Task: estimate the r²SCAN with spin–orbit coupling result for electrons in Ir1 O4 Ta1 [No. 109] (remark: The undoped crystal's own electrons and holes change the coefficient by 10 μV/K or more up to 10¹⁸ per cm³ at 900 K, and the second set's often at heavier doping and lower temperature too. Those values hang on the gap, and on giving electrons and holes the same relaxation time. r2SCAN usually makes a gap too narrow. HSE06 gives these bands a gap of 2.34 eV).
Answer: highest power factor over relaxation time (with a coefficient of at least 100 microvolt per K, 300 K) 10 ×10¹⁰ W/(m K² s)

Q: What does r²SCAN with spin–orbit coupling give for Ag2 O7 P2 Pd1 [No. 15] (remark: The undoped crystal's own electrons and holes change the coefficient by 10 μV/K or more up to 10¹⁸ per cm³ at 900 K, and the second set's often at heavier doping and lower temperature too. Those values hang on the gap, and on giving electrons and holes the same relaxation time. r2SCAN usually makes a gap too narrow. HSE06 gives these bands a gap of 3.13 eV)?
A: The undoped Seebeck coefficient (best conducting, 900 K) is -429 μV/K, the undoped Seebeck coefficient (second, 900 K) is -373 μV/K and the undoped Seebeck coefficient (third, 900 K) is 245 μV/K.

Task: estimate the r2SCAN result for Cd1 Mg14 O16 Zn1 [No. 123].
Answer: electronic permittivity 3.23, ionic permittivity 8.47, refractive index 1.80, birefringence 0.016, reflectance below the gap 0.081 and electronic polarisability 31.3 Å³ per formula unit

Q: What does r2SCAN give for C14 TaCo₂ [No. 194] (at 300 kelvin)?
A: The frequency below which heat is carried in 100 nm grains (50%) is 144 cm-1 and the frequency below which heat is carried in 100 nm grains (90%) is 230 cm-1.